At the HSEsol level, tetragonal Ni2TaW5 in #115 shows a volume per atom of 14.5 Å³/atom.